{"formula": "K2ZnBr4", "sg": "P21", "xc": "r2SCAN, static, by perturbation theory", "static Kurtz–Perry coefficient dKP [pm/V]": 0.43, "maximum static nonlinear optical coefficient d over all directions for parallel polarisations [pm/V]": 0.99}